r²SCAN gives Ba20Ga5Rh7O44 (Pm) a μ0M of 0.11 T and a spin polarisation at the Fermi level of -100 %.
r2SCAN+U gives Na2NiMn2O6 (No. 12) a μ0M of 0.39 T.
r²SCAN gives TaCo5 (No. 65) a μ0M of 1.07 T and a spin polarisation at the Fermi level of -63 %.
r2SCAN+rVV10 predicts that MgPu2I6 (C2/m) has a μ0M of 0.41 T.
r²SCAN predicts that RbNpWO6 (No. 74) has a μ0M of 0.15 T.
r2SCAN+U gives CuMn2(PO4)3 (No. 2) a μ0M of 0.39 T.
r²SCAN gives CoNiPd6 (No. 123) a μ0M of 0.54 T and a spin polarisation at the Fermi level of -69 %.
r2SCAN+rVV10 predicts that Sr2MnAlSe5 (No. 36) has a μ0M of 0.21 T and a spin polarisation at the Fermi level of 100 %.